Calculated properties

monoclinic HZO in Pc, Al-vacancy pair (AlZr–VO), polar orthorhombic phase, Hf and Zr in alternate (001) planes, charge +2, spin 1/2, on the O site with 2 Hf and 2 Zr at a mean 2.19 Å, about C1 symmetry, nucleus: Zr with 7 O at 2.04 to 2.51 Å, 2.51 Å from the atom with the most spin
functional: r²SCAN on HSE06 geometries
quadrupole interaction constant eQV_zz/h for zirconium-91: -38.2 MHz
∫(ρ↑ − ρ↓) dV over the atom's Voronoi cell: -0.006 electrons

InGaZnO$_4$ (amorphous), O atom (bonded to 1 In and 2 Ga; 3.31 Å from the defect) at an O vacancy holding one H (charge -1; as H on metal; the missing O was bonded to 3 In and 1 Ga; nearest metals Ga at 2.0 Å, Ga at 2.2 Å, In at 2.3 Å, In at 2.3 Å and In at 2.9 Å)
functional: DFT-r2SCAN
remark: not checked against measurements; a learned potential made the glass; metals trap two of the electrons, and in HSE06 such forms are almost never as stable as charge +1; includes a lasting rearrangement of the glass; without the cell's charged background, about 0.2 eV higher per unit of positive charge; with the core hole its sign may differ
initial-state O 1s binding energy relative to the average for oxygen in the defect-free film: -0.04 eV
initial-state O 1s core-level binding energy shift relative to the same atom in the defect-free structure: -0.18 eV

isolated Au adatom on clean Ta-terminated θ-TaN(0001)
functional: transition-state theory on RPBE with rev-vdW-DF2's prefactor
remark: the same calculation in r2SCAN+rVV10 missed its lab check on barriers
Γ$_{hop}$ per path in the easiest direction at 25 °C: 1.2e+08 s⁻¹
Γ$_{hop}$ per path in the easiest direction at 100 °C: 8e+08 s⁻¹
Γ$_{hop}$ per path in the easiest direction at 250 °C: 6.9e+09 s⁻¹
Γ$_{hop}$ per path in the easiest direction at 400 °C: 2.3e+10 s⁻¹

cubic gallium arsenide, Sn replacing Ga (SnGa), defect charge +1, concentration 1e20 cm⁻³, carrier-phonon scattering not included
functional: HSE06 (partly with r²SCAN force constants) + T-matrix and Boltzmann transport
remark: the same calculation in r2SCAN missed its lab check on dopants that give free carriers; the defect's scattering is probably a little low
lattice thermal conductivity at room temperature with defect scattering from force-constant changes only: 43.9 W m⁻¹ K⁻¹